Crystal & System & Functional & Remark & Result \\
\hline
thermal ALD of Ir on Ir(111) from Ir(EtCp)(cod), then NH3, then H2 & doses: 10 Pa for 2 s then 100 Pa for 10 s then 100 Pa for 10 s, with 5 s purges, cod: 1,5-cyclooctadiene & a mean-field microkinetic model on optB88-vdW//rev-vdW-DF2 (worse than guessing on published processes) & this model missed its lab check; the model has no sink for the precursor's carbon, so any that stays limits growth; no growth of Ir, with solid C favoured; that may be false, as this functional puts deposition too far uphill & net per-cycle Ir growth at 200 °C 0.00 atoms/nm² \\
thermal ALD of IrSi on Si-terminated IrSi(011) (axes b < a < c) from Ir(EtCp)(cod), then SiH2Cl2 & doses: 10 Pa for 2 s then 100 Pa for 10 s, with 5 s purges, cod: 1,5-cyclooctadiene & a mean-field microkinetic model on r²SCAN+rVV10//rev-vdW-DF2 (worse than guessing on published processes) & this model missed its lab check; growth from the precursor alone may be false; the model has no sink for the precursor's carbon, so any that stays limits growth; some by-products' volatility is assumed; no growth of IrSi, with solid C favoured; that may be false, as this functional puts deposition too far uphill & net per-cycle Ir growth at 200 °C 0.00 atoms/nm²; net per-cycle Si growth at 200 °C 0.00 atoms/nm²; net per-cycle Ir growth at 400 °C 0.00 atoms/nm²; net per-cycle Si growth at 400 °C 0.00 atoms/nm² \\